| Crystal | Symmetry | Case | Theory | Bond length H-B (at the defect, 64-site cell, one k-point) [Å] |
|---|---|---|---|---|
| cubic BAs | F-43m | interstitial H, charge 0, C3v symmetry | HSE06 at r2SCAN's lattice | 1.204 |